formula, space group, system, functional, remark, result
dissociation of adsorbed SiH3I into adsorbed SiH3 and adsorbed I on the Si-terminated (021) surface of C49-TiSi2 (indexed with a < c < b), -, -, rev-vdW-DF2, this method missed its lab check; it probably has a faster way to split; the saddle is mainly another motion than the bond's breaking; further bonds break past the saddle, activation barrier relative to the adsorbed reactant 0.00 eV; transition-state energy referenced to the vapor-phase reactant -0.40 eV
"hexafluorobutadiene adsorbed on hydroxylated anatase TiO2(001), with 4.7 terminal OH per nm²", -, "adsorbed without dissociation, 0.78/nm²", r2SCAN+rVV10, the real surface's reconstruction is left out, shortest donor-H-to-acceptor distance in O-H···F hydrogen bonds from the surface 2.14 Å; largest Δd(C-F) on adsorption 0.012 Å
4H-SiC, P63mc, "Mg on Si's site, 4H polytype, charge +1, spin 3/2, on the quasi-cubic site of Si, about C3v symmetry, nucleus: Mg with 4 C at 2.11 to 2.16 Å, part of the defect, 2.11 Å from the atom with the most spin", DD-PBE0 on HSE06 geometries, the isotropic part lacks core polarization, isotropic HFCC of magnesium-25 8.52 MHz; dipolar hyperfine constant b(²⁵Mg) with A∥ = a + 2b 0.07 MHz
amorphous In-Ga oxide (In:Ga = 1:1), -, "O atom (neighbours Ga at 1.86 Å (which has 3 O), In at 2.21 Å (6 O), In at 2.21 Å (6 O), In at 2.40 Å (6 O); 3.1 Å from the defect) at an O vacancy (charge +1; the missing O was bonded to 1 In and 2 Ga; nearest metals Ga at 1.7 Å, In at 1.9 Å, Ga at 2.5 Å, Ga at 3.3 Å and In at 3.4 Å)", DFT (r2SCAN), a learned potential made the glass; this form is never the stable one in HSE06, spin-up minus spin-down s-electron count in the atomic PAW sphere 0.003 electrons; p-projected spin density integrated over the atomic PAW sphere 0.035 electrons
A-type lanthana, -, "interstitial H, overall spin moment 1 μB when the defect charge is 0, 0 μB when it is -1, metastable arrangement when it is 0", DFT (r2SCAN), "one charge is never the lowest (negative U); from an extrapolated curve; such barriers missed their lab check, and real ones can be far lower", "ΔEb for e⁻ capture (Marcus), initial charge state 0 0.90 eV"
the gas-phase dissociative ionization e⁻ + GeMe2F2 → GeMeF2⁺ + CH3 + 2 e⁻, -, -, ωB97M-V//ωB97X-D3(BJ), not checked against measurements, "Eth (thermochemical, 0 K) 11.74 eV"
a-Al2O3 slab with 7.2 surface OH per nm², -, "reaction O-H* + AsH3 → O-AsH2* + H2, cell footprint 1.11 nm², gas pressure set to 10 Pa", transition-state theory on optB88-vdW//r2SCAN+rVV10, "r2SCAN+rVV10 missed its lab check on sticking probabilities; a lower path may exist; a product has no bond to the surface, and might desorb; includes a surface proton's move; one patch of a glass that a learned potential made; the slab has a lower form", "lg(k_rev/s⁻¹), T = 250 °C -1.0"
am-HfO2 with 6.7 F per nm² of surface, -, "reaction Hf* + 4 F* + 2 Hhfac(g) → Hf vacancy + HfF2(hfac)2(g) + 2 HF(g) at a top Hf atom (originally bonded to 5 F and 1 O), 1.19 nm² supercell", r2SCAN+rVV10, "this method missed its lab check on which materials etch; one patch of a glass that a learned potential made; the surface is metastable, as it has a lower form", total reaction energy per atom removed 3.79 eV
amorphous InGaZnO4, -, "O atom (bonded to 1 In, 2 Ga and 2 Zn; 3.25 Å from the defect) at interstitial H (charge +1; as a hydroxyl; nearest metals Zn at 2.3 Å, In at 2.5 Å, Zn at 2.6 Å, Ga at 2.6 Å and Zn at 2.8 Å)", DFT (r2SCAN), such values missed their lab check; a learned potential made the glass, C_Q(¹⁷O) 2.29 MHz; EFG asymmetry parameter η 0.23
α-quartz silicon dioxide, -, "C substituting for O next to Ge substituting for Si, charge -1, spin 1/2, about C1 symmetry, nucleus: O with 1 Si at 1.60 Å and 1 Ge at 1.78 Å, 2.93 Å from the atom with the most spin", PBEsol on HSE06 geometries, -, isotropic hyperfine interaction with the oxygen-17 nucleus -2.46 MHz; ¹⁷O anisotropic HFCC A_aniso (A∥ = A_iso + 2A_aniso) -2.79 MHz; e²qQ/h for ¹⁷O -5.16 MHz; Voronoi spin population of the atom 0.015 electrons
amorphous gallium zinc oxide with an atomic Ga:Zn ratio of 5:1, -, "O atom (bonded to 2 Ga and 1 Zn; 3.20 Å from the defect) at interstitial H (charge +1; as a hydroxyl; nearest metals Ga at 2.3 Å, Ga at 2.4 Å, Zn at 2.4 Å, Ga at 2.7 Å and Ga at 2.8 Å)", DFT (r2SCAN), such values missed their lab check; a learned potential made the glass, C_Q(¹⁷O) 5.55 MHz; EFG asymmetry parameter η 0.75
Sc segregated at the Σ5 (310)[001] symmetric tilt grain boundary in fcc Cu, -, "on the most open Cu site of the GB, 1 solute/0.81 nm²", DFT (r2SCAN), this method missed its lab check, "solute segregation energy, referenced to a substitutional site in bulk Cu (negative values favour segregation) -1.44 eV"
CH3CCCCH2 adsorbed on Mo(110), -, -, rev-vdW-DF2, this method missed its lab check, ΔE_form (ref. CH4(g) and H2(g)) 3.52 eV
amorphous oxide with a metal composition of In:Ga:Zn = 2:1:1, -, "Zn atom (bonded to 4 O; 3.27 Å from the defect) at interstitial H (charge -1; as a hydroxyl; nearest metals Ga at 2.4 Å, In at 2.7 Å, In at 2.9 Å, Zn at 2.9 Å and In at 3.1 Å)", DFT (r2SCAN), "not checked against measurements; a learned potential made the glass; the structure isn't a minimum in HSE06; it may ionize in a larger cell; metals trap two of the electrons, and in HSE06 such forms are almost never as stable as charge +1; includes a lasting rearrangement of the glass; without the cell's charged background, about 0.2 eV higher per unit of positive charge; with the core hole its sign may differ", "Zn 1s XPS binding energy shift (initial-state approximation) referenced to the mean of all Zn sites in the defect-free film -0.01 eV; Zn 1s binding energy shift in the initial-state approximation, relative to the same atom without the defect -0.10 eV"
Ru(0001) (clean surface), -, "N atom (in C4H12N2Si; bonded to 2 C and Si) of reacted SiH2(NMe2)2 (split into C4H13N2Si (on Ru) and H (on Ru)), surface coverage 0.99 nm⁻²", r2SCAN+rVV10, other products may be lower, bond length d(N-C) 1.46 Å; bond length d(N-Si) 1.73 Å; Δz above the uppermost heavy atom of the adsorbate-free surface 3.4 Å
RhCl(CO)(a) → RhCl(a) + CO(a) on oxygen-precovered rhodium (111) at 7.9 O nm⁻², -, supercell area of 1.01 nm², r2SCAN+rVV10//rev-vdW-DF2, "this method puts whole depositions too far uphill; the layer rearranges into a higher form than its reference, and a lower one may exist; the search may have missed a lower arrangement of the layer; the slab's lower magnetic state isn't used", ΔE_rxn (species adsorbed separately) 0.35 eV
gas-phase reaction AlBr3(NH3) → AlBr3 + NH3, -, -, PBE0-D3(BJ), -, "Al-N internuclear distance to the outgoing ligand in the undissociated reactant 1.997 Å; overall Wiberg-Mayer bond order between the leaving ligand and the rest of the complex 0.41; relaxed force constant of the cleaved bond, before cleavage 145 N/m; QTAIM charge of the leaving ligand in the reactant 0.03 e; bond snapping energy (electronic, unrelaxed fragments) 189 kJ mol⁻¹"
the aqueous cleavage of the Ge-O bond of GeF3-OSiH3 (a cluster model of SiGe's oxide) by HF, -, "3 further explicit waters, etchant at 1 mol/L, associative path", ωB97M-V/SMD//B3LYP-D4, this method missed its lab check, "G(TS5, Ge–O cleavage) − G(separated reactants) at 25 °C -6.8 kJ mol⁻¹; Gibbs free energy change from the separated reactants to the product complex at 25 °C -50.4 kJ mol⁻¹"
an O vacancy with added H near the interface of amorphous SiO2 on amorphous InGaZnO4, -, 0.3 Å into the amorphous SiO2 from interface 1, hybrid DFT (HSE06), one site in one model, "net spin magnetic moment in charge state +1 0.00 μ_B; distance from the H atom to its nearest bonded neighbor, Si, in the +1 charge state 1.527 Å; IAO atomic charge of H for the defect in charge state +1 -0.31 e"
gaseous Ti(SiHCl2)Br3, -, -, ωB97X-D3(BJ), -, dipole moment μ 1.51 D
substitutional As at the Si site 2.6 Å below the Si/Ti-terminated Ti5Si3(0001) surface, -, -, rev-vdW-DF2, -, As height above the topmost atoms of the clean surface -2.59 Å; distance of As from the ideal lattice position 0.04 Å; closest arsenic–titanium contact distance 2.59 Å; closest arsenic–silicon contact distance 3.06 Å; As Bader charge -1.59 e; maximum relaxation distance of any host atom 0.06 Å
gas-phase reaction TaCl4(OPh) → TaCl4 + OPh, -, -, CCSD(T)//PBE0-D3(BJ), not checked against measurements, bond dissociation enthalpy at 298 K 322.9 kJ mol⁻¹
the reactant complex of the gas-phase reaction MoCl5 + SiF(OSiH3)3 → MoCl4F + SiCl(OSiH3)3, -, doublet; second reactant: a molecular model of a fluoride; surface modeled: silica, PW6B95-D3(BJ)//ωB97X-D3(BJ), not checked against measurements, enthalpy change from the free reactants at 298 K -43.0 kJ mol⁻¹
In_N defect in a freestanding h-BN monolayer, -, -, r2SCAN+rVV10, "a lower bound, as the guest's own compounds aren't counted; not checked against measurements", "defect formation energy in the neutral charge state, B-rich limit, elemental solid In reference 6.13 eV; defect formation energy in the neutral charge state, N-rich limit, elemental solid In reference 8.81 eV"
"acetic acid adsorbed on GaN(0001), with NH2 on three in four of the top Ga atoms and NH3 on the rest", -, "coverage 0.95 per nm², reacted: split into C2H3O2 (unbound) and H (on N), 1 O-H bond opened", ωB97M-V//r2SCAN+rVV10, not checked against measurements; the slab has an unscreened polarization field; other products may be lower, "ΔE_ads, reactive, from the gas phase (exothermic < 0) -0.71 eV"
the gas-phase reaction GeMe3(OMe) → GeMe2(OMe) + Me, -, -, CCSD(T)//PBE0-D3(BJ), -, bond dissociation enthalpy at 298 K 338.4 kJ mol⁻¹
N(CH3)2 adsorbed on Ir(111) already carrying 9.7 F adatoms per square nanometre, -, supercell area of 1.03 nm², rev-vdW-DF2, this method missed its lab check on clean surfaces, "ΔEf (vs. CH4(g), NH3(g), H2(g)) 0.22 eV; change in E_ads with respect to the pristine surface (positive = less strongly bound) -0.95 eV"
"amorphous Si40C44H60 (SiC:H, [H] = 42 at.%)", -, "one triplet O2 molecule, at the bottleneck of one simulation cell, centered 1.3 Å from the nearest atom of the unperturbed glass, shortest guest–host contact O···H 2.06 Å", r2SCAN+rVV10, not checked against measurements; the glass is a bond-switching model; the search can miss sites where the gas takes an electron or reacts, energy barrier for permeation from the gas phase to the highest saddle point on the most favourable path through the glass 0.75 eV; migration barrier from the lowest-energy site to the highest saddle point on the most favorable path through the glass 1.01 eV; ZPE-corrected minus uncorrected permeation barrier 0.04 eV
cubic trinickel silicide (Ni3Si), Pm-3m, Si self-interstitial, DFT (PBEsol), not checked against measurements; its lowest form is Si on Ni's site plus Ni interstitial, effective formation energy at 300 °C and exact stoichiometry 4.24 eV; association energy for Si on Ni's site and Ni interstitial (energy cost of separating the pair) 0.52 eV
the gas-phase ion-pair formation e⁻ + WOCl4(PMe3) → WOCl3(PMe3)⁺ + Cl⁻ + e⁻, -, -, ωB97M-V//ωB97X-D3(BJ), not checked against measurements, "Eth (thermochemical, 0 K) 5.99 eV"
gas-phase dissociation CF3COMe⁻ → CF3C(O)CH2 + H⁻, -, "parent molecule: 1,1,1-trifluoroacetone", ωB97M-V//ωB97X-D3(BJ), not checked against measurements, energy of dissociation at 0 K 3.46 eV
carbon atom adsorbed on the (110) surface of tantalum, -, "1.6 C/nm², most stable site", rev-vdW-DF2, -, maximum relaxation distance of any host atom 0.39 Å; E_strain(host) 0.69 eV